Calculated properties

Task: estimate the GLLB-SC result for Sn3HfS2Se6 (space group No. 156).
Answer: hole mass (harmonic mean over directions) 1.409 m_e

Task: estimate the DFT-PBE result for PbSiGe2 (space group No. 156) (on the lattice of SnSiGe2).
Answer: mean distance to the nearest neighbour 2.492 Å and mean distance from the Pb site to its 4 nearest neighbours 2.655 Å

Q: What does PET-OMat-S+D3(BJ) (machine-learned potential) give for LaAsO4 (space group No. 141) (at 8 GPa)?
A: The volume is 14.2 Å³ per atom.

Q: What does PW91 give for Sn2LaKS6 (space group No. 123)?
A: The density of states within about 0.2 eV of the Fermi level is 0.210 states/eV per atom.